Simulation summary

formula & symmetry & theory & remark & energy relative to the composition-weighted average of La2Cu2O5 and Lu2Cu2O5 in their C2/m forms [meV per atom] \\
\hline
Cu2LuLaO5 & Cm, no. 8 & GGA-PBEsol & doubtful: the cell and its end members may not have kept one structure & 12.32 \\